Simulation summary

amorphous indium gallium zinc oxide with an atomic ratio of In:Ga:Zn = 2:3:1, O atom (bonded to 1 In and 2 Ga; 3.10 Å from the defect) at an O vacancy holding two H (charge +2; as one H on metal and a hydroxyl; the missing O was bonded to 1 In, 2 Ga and 1 Zn; nearest metals Ga at 1.8 Å, Ga at 2.3 Å, In at 2.4 Å, Zn at 2.8 Å and Ga at 3.4 Å) by LAK on r2SCAN geometries (remark: such values missed their lab check; a learned potential made the glass) → ¹⁷O quadrupole coupling constant (C_Q) 4.70 MHz
a-Ga-Zn-O (cation ratio Ga:Zn = 1:1), O atom (bonded to 1 Ga and 3 Zn; 3.37 Å from the defect) at an O vacancy (charge 0; the missing O was bonded to 2 Ga and 1 Zn; nearest metals Zn at 1.5 Å, Ga at 1.6 Å, Ga at 2.5 Å, Zn at 3.0 Å and Ga at 3.3 Å) by DFT-r2SCAN (remark: such values missed their lab check; a learned potential made the glass; the sign means little, as η is near 1) → ¹⁷O quadrupole coupling constant (C_Q) 2.35 MHz, η (EFG) 0.96